Computed values

Task: estimate the PBE0@PBE result for InGaAl2Se6 [Pm].
Answer: calculated lowest direct bandgap 2.483 eV